Calculated properties

gaseous OsOCl2⁻, doublet, anion of: dichlorooxoosmium by ωB97X-D3(BJ) => Hirshfeld charge on the Os atom 0.01 e, Hirshfeld charge on the O atom -0.35 e, Hirshfeld charge on each Cl atom -0.33 e, Hirshfeld spin population on the Os atom 0.72, Hirshfeld spin population on the O atom 0.22, Hirshfeld spin population on each Cl atom 0.03
gaseous OsF5⁺, triplet, cation of: osmium pentafluoride by ωB97X-D3(BJ) => Hirshfeld charge on the Os atom 1.14 e, least positive Hirshfeld charge on one F atom -0.09 e, most positive Hirshfeld charge on one F atom 0.02 e, Hirshfeld spin population on the Os atom 1.31, lowest Hirshfeld spin population on one F atom 0.06, highest Hirshfeld spin population on one F atom 0.26
gaseous OsF6, name: osmium hexafluoride by ωB97X-D3(BJ) => Hirshfeld charge on the Os atom 0.88 e, Hirshfeld charge on each F atom -0.14 e, Hirshfeld spin population on the Os atom 1.37, Hirshfeld spin population on each F atom 0.10
gaseous OsMe⁻, triplet, anion of: methylosmium by ωB97X-D3(BJ) (remark: a ground state's spin is unsure) => Hirshfeld charge on the Os atom -0.64 e, Hirshfeld charge on the methyl ligand -0.36 e, Hirshfeld spin population on the Os atom 1.99, Hirshfeld spin population on the methyl ligand 0.01
gaseous OsH3⁻, triplet, anion of: osmium trihydride by ωB97X-D3(BJ) (remark: a ground state's spin is unsure) => Hirshfeld charge on the Os atom -0.44 e, least positive Hirshfeld charge on one H atom -0.26 e, most positive Hirshfeld charge on one H atom -0.15 e, Hirshfeld spin population on the Os atom 1.96, lowest Hirshfeld spin population on one H atom 0.01, highest Hirshfeld spin population on one H atom 0.02
gaseous OsI⁺, quintet, cation of: osmium monoiodide by ωB97X-D3(BJ) => Hirshfeld charge on the Os atom 0.69 e, Hirshfeld charge on the I atom 0.32 e, Hirshfeld spin population on the Os atom 3.50, Hirshfeld spin population on the I atom 0.50
gaseous OsCp⁺, singlet, cation of: (cyclopentadienyl)osmium by ωB97X-D3(BJ) => Hirshfeld charge on the Os atom 0.58 e, Hirshfeld charge on the cyclopentadienyl ligand 0.41 e
gaseous OsH4⁺, doublet, cation of: osmium tetrahydride by ωB97X-D3(BJ) => Hirshfeld charge on the Os atom 0.72 e, Hirshfeld charge on each H atom 0.07 e, Hirshfeld spin population on the Os atom 0.98, Hirshfeld spin population on each H atom 0.00
gaseous OsCp, name: (cyclopentadienyl)osmium by ωB97X-D3(BJ) (remark: a structure keeps a stray imaginary mode) => Hirshfeld charge on the Os atom -0.01 e, Hirshfeld charge on the cyclopentadienyl ligand 0.01 e, Hirshfeld spin population on the Os atom 0.93, Hirshfeld spin population on the cyclopentadienyl ligand 0.07
gaseous Os(OH), name: hydroxoosmium by ωB97X-D3(BJ) => Hirshfeld charge on the Os atom 0.10 e, Hirshfeld charge on the hydroxo ligand -0.10 e, Hirshfeld spin population on the Os atom 2.81, Hirshfeld spin population on the hydroxo ligand 0.19
gaseous OsMe2⁺, quartet, cation of: dimethylosmium by ωB97X-D3(BJ) => Hirshfeld charge on the Os atom 0.73 e, Hirshfeld charge on each methyl ligand 0.14 e, Hirshfeld spin population on the Os atom 2.81, Hirshfeld spin population on each methyl ligand 0.09
gaseous OsBr2, name: osmium dibromide by ωB97X-D3(BJ) => Hirshfeld charge on the Os atom 0.30 e, Hirshfeld charge on each Br atom -0.15 e, Hirshfeld spin population on the Os atom 3.46, Hirshfeld spin population on each Br atom 0.27
gaseous OsF3⁻, quintet, anion of: osmium trifluoride by ωB97X-D3(BJ) => Hirshfeld charge on the Os atom 0.08 e, least positive Hirshfeld charge on one F atom -0.40 e, most positive Hirshfeld charge on one F atom -0.34 e, Hirshfeld spin population on the Os atom 3.45, lowest Hirshfeld spin population on one F atom 0.16, highest Hirshfeld spin population on one F atom 0.24
gaseous OsBr4⁻, quartet, anion of: osmium tetrabromide by ωB97X-D3(BJ) => Hirshfeld charge on the Os atom 0.12 e, Hirshfeld charge on each Br atom -0.28 e, Hirshfeld spin population on the Os atom 2.39, Hirshfeld spin population on each Br atom 0.15
gaseous OsI3⁺, triplet, cation of: osmium triiodide by ωB97X-D3(BJ) => Hirshfeld charge on the Os atom 0.16 e, Hirshfeld charge on each I atom 0.28 e, Hirshfeld spin population on the Os atom 1.48, Hirshfeld spin population on each I atom 0.17
gaseous OsO2F, name: fluorodioxoosmium by ωB97X-D3(BJ) => Hirshfeld charge on the Os atom 0.65 e, Hirshfeld charge on each O atom -0.23 e, Hirshfeld charge on the F atom -0.19 e, Hirshfeld spin population on the Os atom 0.70, Hirshfeld spin population on each O atom 0.10, Hirshfeld spin population on the F atom 0.10
gaseous OsOCl2, name: dichlorooxoosmium by ωB97X-D3(BJ) => Hirshfeld charge on the Os atom 0.38 e, Hirshfeld charge on the O atom -0.15 e, Hirshfeld charge on each Cl atom -0.11 e
gaseous Os(OH)2⁻, quartet, anion of: dihydroxoosmium by ωB97X-D3(BJ) => Hirshfeld charge on the Os atom -0.29 e, Hirshfeld charge on each hydroxo ligand -0.36 e, Hirshfeld spin population on the Os atom 2.70, Hirshfeld spin population on each hydroxo ligand 0.15
gaseous OsO2Cl⁺, singlet, cation of: chlorodioxoosmium by ωB97X-D3(BJ) => Hirshfeld charge on the Os atom 0.88 e, Hirshfeld charge on each O atom -0.05 e, Hirshfeld charge on the Cl atom 0.21 e
gaseous Os(OH)⁺, quintet, cation of: hydroxoosmium by ωB97X-D3(BJ) => Hirshfeld charge on the Os atom 0.93 e, Hirshfeld charge on the hydroxo ligand 0.07 e, Hirshfeld spin population on the Os atom 3.65, Hirshfeld spin population on the hydroxo ligand 0.35